Q: What does r²SCAN+rVV10 give for P21/c ZrO$_{2}$ with 3.12% of the cations replaced by Ge and 3.12% by Sn (no applied stress, one SQS realization with cell contents Zr$_{30}$GeSnO$_{64}$)?
A: The CN_eff(Ge) is 5.6, the mean bond length around Ge is 1.930 Å, the CN_eff(Zr) is 6.6, the mean bond length around Zr is 2.137 Å, the CN_eff(Sn) is 6.2 and the mean bond length around Sn is 2.096 Å.